First-principles data

AgPdCaGe2 (I-4m2) | DFT (r2SCAN) | interband ε2 (3 eV): 10 | interband ε2 (5 eV): 6.5
SrYPt2 (Pmn21) | DFT (r2SCAN) | shear modulus: 31.5 GPa | Young's modulus: 83.5 GPa | Poisson ratio: 0.32 | density: 9.71 g/cm³ | hydrostatic bulk modulus: 78.5 GPa | universal anisotropy index: 0.39